DFT results

formula & system & theory & remark & decadic logarithm of the reverse reaction rate constant, k in s⁻¹, at 250 °C \\
\hline
bare W(110) & reaction Ru(acac)2(CO)2 → Ru(acac)(CO)2* + acac* (Ru(acac)2(CO)2 = bis(acetylacetonato)dicarbonylruthenium), 1.48 nm² cell, gas at 10 Pa & transition-state theory on optB88-vdW//r²SCAN+rVV10 & r2SCAN+rVV10 missed its lab check on sticking probabilities; crowded by its periodic images; the saddle covers only part of the step & 12.4 \\
TiN(111) surface with a full O monolayer at bulk-continuation N sites, one in three O present as O-H & reaction O-H* + Mo(cht)(CO)3 → O-Mo(CO)3(cht·H)* (Mo(cht)(CO)3 = tricarbonyl(cycloheptatriene)molybdenum), 0.93 nm² surface unit cell, gas-phase pressure of 10 Pa & transition-state theory on r²SCAN+rVV10 & this method missed its lab check on sticking probabilities; a higher saddle may lie on the way; a lower path may exist; a structure isn't fully relaxed; crowded by its periodic images; with estimated vibrations & 3.2 \\
amorphous HfO2 surface bearing 6.7 OH groups per nm² & reaction O-[C5H13O2Si]* + Hf(OtBu)4 → O-Hf(OtBu)3* + [C5H13O2Si]OtBu* (Hf(OtBu)4 = tetrakis(tert-butoxo)hafnium) at a full inhibitor layer of trimethoxy(propyl)silane (bound by Si(nPr)(OMe)3 + H* → SiC5H13O2* + CH4O; 2.5 per nm²), 1.19 nm² surface unit cell, gas-phase pressure of 10 Pa & transition-state theory on optB88-vdW//r²SCAN+rVV10 & not checked against measurements; a higher saddle may lie on the way; an unconfirmed saddle; one patch of a glass that a learned potential made; other bonds change too; with estimated vibrations & 3.0 \\